compound	symmetry	system	theory	remark	result
TaNbCu2Al2	Amm2	neutral Nb antisite on the Al site (next to 2 Al, 4 Cu, 3 Nb and 3 Ta), 36-atom supercell	HSE	doubtful: the average over energy may be far from the value at the Fermi level itself, and can even change the other way	density of states within about 0.4 eV of the Fermi level 0.456 states/eV per atom
Y3ScSi6Ge6	Cm	-	r2SCAN+SOC	doubtful: it includes the strain energy of another functional's geometry	energy of formation -0.39 eV per atom